DFT results

When a Zr-on-Hf substitution in HfPd3 (space group Pm-3m) (1 in 8) is calculated with rMS-RPBEl (remark: doubtful: it includes the strain energy of another functional's geometry), the substitution energy is 0.25 eV.
We ran DFT (PBEsol) on a Cu-on-Co substitution in TiCoNiZn (space group I-4m2) (1 in 8) and found that its substitution energy is 0.56 eV.
We ran PET-OMat-S (machine-learned potential) on Si substituting for In in CuAu-ordered CuInS2 (space group P-4m2) (1 in 8) and found that its substitution energy is 0.85 eV.
We ran DFT-LDA on Cl substituting for S in MgZn3S4 (space group P-43m) (1 in 16) (remark: doubtful: it includes the strain energy of another functional's geometry) and found that its substitution energy is 1.74 eV.
When As substituting for Se (site 1 of 2) in Ga2SeS (space group Pmn21) (1 in 8) is calculated with rVV10, the substitution energy is 1.39 eV.
We ran r2SCAN+SOC on an Y-on-Zr substitution in Zr2ZnGa3 (space group R-3m) (1 in 8) and found that its substitution energy is 0.16 eV.
We ran N12 on a Ba-on-Ca substitution (4-fold site) in Ca5Ga3 (space group Fmmm) (1 in 20) (remark: doubtful: it includes the strain energy of another functional's geometry) and found that its substitution energy is 0.35 eV.
When a Sb-on-Ge substitution in BaAuGe (space group P213) (1 in 8) is calculated with DFT (r2SCAN), the substitution energy is -0.45 eV.
When a Hg-on-Al substitution (4-fold site) in RuPtAl4 (space group R-3m) (1 in 16) is calculated with DFT (PBEsol), the substitution energy is 1.51 eV.
When a Ga-on-Sn substitution (site 2 of 2) in CaLaRu2Sn2 (space group P4mm) (1 in 8) is calculated with DFT (r2SCAN), the substitution energy is 0.07 eV.
When a P-on-Te substitution (6-fold site) in delta-Sb2Te (1 in 12) is calculated with rVV10, the substitution energy is 0.79 eV.
When Sb substituting for Ti in Hf2TiO6 (space group P42/mnm) (1 in 4) is calculated with DFT (PBEsol), the substitution energy is 6.07 eV.
We ran DFT (PBEsol) on a Hf-on-Sc substitution in Sc2TiRh5B2 (space group P4/mbm) (1 in 8) and found that its substitution energy is 0.27 eV.
We ran AM05 on a F-on-N substitution in pyrite-type SiN2 (1 in 16) (remark: doubtful: it includes the strain energy of another functional's geometry) and found that its substitution energy is 0.10 eV.
We ran DFT (PBEsol) on P substituting for Te (next to 3 K, 1 Sc and 2 Y) in K2YScTe4 (space group P2/m) (1 in 16) (remark: doubtful) and found that its substitution energy is 1.48 eV.
When a Cd-on-Mg substitution in MgRhGa (space group P31m) (1 in 9) is calculated with DFT (r2SCAN), the substitution energy is 0.62 eV.